A (100) film of BaCuSF (about 8 Å thick, with H for the outermost F) was studied in hybrid DFT (HSE06), where its conduction band minimum below the vacuum level equals 1.59 eV.
Within hybrid DFT (HSE06), a slab cut parallel to the (100) plane of CaVO₃ (about 8 Å thick, with Se for the outermost O) (remark: doubtful) is found to have a conduction band minimum below the vacuum level of 5.22 eV.
Within hybrid DFT (HSE06), the (11-20) surface of CaAg2S2 in P-3m1 (8.3 Å film) is found to have a conduction band minimum below the vacuum level of 3.27 eV.
A (101̄1)-oriented surface of trigonal MgZn₂N₂ in P3̄m1, No. 164 (10.2 Å film) was studied in hybrid DFT (HSE06), where its conduction band minimum below the vacuum level equals 2.98 eV.
Within HISS, an ultrathin sheet of rhombohedral cadmium diiodide (CdI₂) in R3̄m, No. 166 (3 layers) is found to have a conduction band minimum below the vacuum level of 3.61 eV.
A (001)-oriented surface of orthorhombic CsAgSe₄ in P2₁2₁2₁, No. 19 (13.9 Å film) was studied in MVS, where its conduction band minimum below the vacuum level equals 2.61 eV.
A (100)-oriented surface of tetragonal Cs₄RuO₄ in I4/m, No. 87 (4.3 Å film) was studied in DFT (r2SCAN) (remark: not the ground state), where its conduction band minimum below the vacuum level equals 1.00 eV.
Within DFT (r2SCAN), the (110) surface of PdTl2Cl6 in Fm-3m (13.7 Å film) is found to have a conduction band minimum below the vacuum level of 6.23 eV.
Within DFT-LDA, the (10-10) surface of K2AgNiBr6 in R-3 (6.3 Å film) is found to have a conduction band minimum below the vacuum level of 6.06 eV.
Within DFT-LDA, a slab cut parallel to the (112̄0) plane of HgGeS (about 9 Å thick) is found to have a conduction band minimum below the vacuum level of 4.49 eV.
An ultrathin sheet of monoclinic Pt₃Sn₂SeS₉ in Cm, No. 8 (1 layer) was studied in r2SCAN+D3(BJ) (remark: doubtful), where its conduction band minimum below the vacuum level equals 4.87 eV.
A (112̄0)-oriented surface of trigonal Hg₂ZnSe₃ in P3m1, No. 156 (10.5 Å film) was studied in TASK, where its conduction band minimum below the vacuum level equals 4.28 eV.